Calculated properties

## O interstitial in amorphous Ga-Zn-O (Ga:Zn = 5:1), at a site where it rests at charge 0 as a peroxide ion, with O bonded to Ga at 1.90 Å, and O bonded to Ga at 1.92 Å, Ga at 2.01 Å, Fermi level at the conduction band minimum, against ½O2
DD-PBE0 results
remark: a learned potential made the glass; not checked against measurements, and a related check on crystals missed; one site in one model
formation energy of the defect in the 0 charge state: 1.25 eV
formation energy of the defect in the -2 charge state: -3.04 eV

## formation of [FeF(H2O)5]²⁺ from [Fe(H2O)6]³⁺ and F⁻ in aqueous solution with release of H2O
LC-ωPBE-D3(BJ)/SMD//B3LYP-D4 with no outer waters results
remark: the same calculation in ωB97M-V/SMD missed its lab check; the method's mean absolute error on like measurements is 8.8 log units
base-10 logarithm of the binding constant K at 25 °C: 24.8

## bare amorphous Al2O3, reaction HfCl4 → HfCl3* + Cl*, 1.11 nm² cell
ωB97M-V//r2SCAN+rVV10 results
remark: not checked against measurements; one patch of a glass that a learned potential made
final-state energy with products adsorbed, relative to reactants at infinite separation: -3.32 eV

## gas-phase ion-pair formation e⁻ + ZnMe(iPr) → Zn(iPr)⁺ + CH3⁻ + e⁻
CCSD(T)//ωB97X-D3(BJ) results
remark: not checked against measurements
thermochemical reaction threshold ΔE(0 K): 9.79 eV

## Pd2Si (P-62m), Si on Pd's site paired with one Pd vacancy
r2SCAN + transition-state theory with r2SCAN vibrations results
remark: this method missed its lab check on diffusion in compounds; its lowest form is 2 × Pd vacancy plus Si interstitial; the vibrations may not be converged with the k-points; a lower path may exist; the crystal distorts easily, so it may depend on the cell; may be far off, as the crystal is nearly unstable
log10 D_defect (cm²/s) at 300 °C, in-plane (⊥ c): -11.2

## bare Ta(110), ordered monolayer of the carboxylic acid C9H18O2 (R-COOH → RCOO* + ½ H2, R = octyl)
rev-vdW-DF2 results
remark: this kind of calculation missed its lab check; at one density or more, a carboxylate has bent over, and binds through its carbon too
molecular areal density of lowest energy per molecule (candidates 3.72, 4.35 and 5.21): 3.72 molecules/nm²

## CH2CHCH2(ads) → CH2CCH2(ads) + H(ads) on Si-terminated RhSi(011) (MnP type, axes b < a < c)
optB88-vdW//rev-vdW-DF2 results
remark: not checked against measurements
energy change of the surface reaction, each species adsorbed on its own: 0.43 eV

## Mo/N-terminated β-Mo2N(001) with adsorbed CH2CC
r2SCAN+rVV10//rev-vdW-DF2 results
remark: the same calculation in rev-vdW-DF2 missed its lab check; the program warned about an electronic state
formation energy referenced to gas-phase CH4 and H2: 2.80 eV